Computed values

| crystal | case | method | remark | net Ru atom uptake per ALD cycle at 400 °C [atoms/nm²] |
|---|---|---|---|---|
| thermal ALD recipe for Ru on Ru(10-11) (pulse order: (EtCp)Ru(DMPD), HCOOH) | doses: 10 Pa for 2 s then 100 Pa for 10 s, with 5 s purges, dmpd: 2,4-dimethylpentadienyl | a mean-field microkinetic model on r²SCAN+rVV10//rev-vdW-DF2 (worse than guessing on published processes) | this model missed its lab check; the model has no sink for the precursor's carbon, so any that stays limits growth; self-limited growth | 0.64 |